DFT results

| formula | symmetry | case | functional | result |
|---|---|---|---|---|
| La₃Au₈Al₃ | P1̄, #2 | - | r2SCAN+SOC | electronic DOS in a window of about ±0.4 eV centered on the Fermi energy 0.472 states/eV per atom |
| Rh₇Pt₅ | C2/m, #12 | gold dopant on a platinum site (next to 3 Pt and 9 Rh), 6.67% Au | r2SCAN | electronic DOS in a window of about ±0.4 eV centered on the Fermi energy 1.508 states/eV per atom |
| Ba₃Sc₂TaO₉ | P3̄m1, #164 | - | r2SCAN+SOC | electronic DOS in a window of about ±0.4 eV centered on the Fermi energy 0.550 states/eV per atom |
| ZrTi₄Co | P4/mmm, #123 | - | r2SCAN | electronic DOS in a window of about ±0.4 eV centered on the Fermi energy 1.060 states/eV per atom; spin polarization ratio near the Fermi energy 1.72 %; largest local magnetic moment (spin contribution) 1.205 μB |
| IrPdCuGa | F4̄3m, #216 | neutral palladium-site vacancy, 32-atom cell | r2SCAN | electronic DOS in a window of about ±0.4 eV centered on the Fermi energy 0.425 states/eV per atom |
| TaW₂MoN₄ | P6̄m2, #187 | - | rMS-RPBEl | electronic DOS in a window of about ±0.4 eV centered on the Fermi energy 0.306 states/eV per atom |
| Re4Al11 | P-1 | - | BEEF-vdW | electronic DOS in a window of about ±0.4 eV centered on the Fermi energy 0.226 states/eV per atom |
| TaPd2Cu | I4/mmm | - | HSE06 | electronic DOS in a window of about ±0.4 eV centered on the Fermi energy 0.417 states/eV per atom |
| NaBa₃Ta₂O₉ | P3̄m1, #164 | neutral tantalum-site vacancy, 45-atom cell | HSE06 | electronic DOS in a window of about ±0.4 eV centered on the Fermi energy 0.482 states/eV per atom |
| Ir₂RhAl₃ | P4/mmm, #123 | neutral aluminum-on-iridium antisite defect, 24-atom cell | rev-vdW-DF2 | electronic DOS in a window of about ±0.4 eV centered on the Fermi energy 0.353 states/eV per atom |
| delta-WN | - | - | r2SCAN | electronic DOS in a window of about ±0.4 eV centered on the Fermi energy 0.519 states/eV per atom |
| D0a AlCu₃ | - | - | r2SCAN | electronic DOS in a window of about ±0.4 eV centered on the Fermi energy 0.277 states/eV per atom |
| Mg₃Ni₂Ga | Fd3̄m, #227 | germanium dopant on a gallium site, 1 in 4 | PBEsol | electronic DOS in a window of about ±0.4 eV centered on the Fermi energy 0.445 states/eV per atom |
| La3Au2Ag3 | P-62m | neutral Au-on-Ag antisite, 24-atom cell | HSE06 | electronic DOS in a window of about ±0.4 eV centered on the Fermi energy 0.606 states/eV per atom |
| Mo₂CoRh₅ | Amm2, #38 | - | PBEsol | electronic DOS in a window of about ±0.4 eV centered on the Fermi energy 0.830 states/eV per atom; spin polarization ratio near the Fermi energy 0.79 %; enthalpy of mixing ΔH_mix from the P63/mmc end members MoCo₃ and MoRh₃ 22.79 meV per atom |
| Y₃Pt₂Au₃ | P31m, #157 | - | r2SCAN | electronic DOS in a window of about ±0.4 eV centered on the Fermi energy 0.528 states/eV per atom |